DFT results

Crystal, Symmetry, Theory, V/N [Å^3/atom]
orthorhombic Al₃P₂As, "C222, no. 21", PET-OMAD-S (machine-learned potential), 21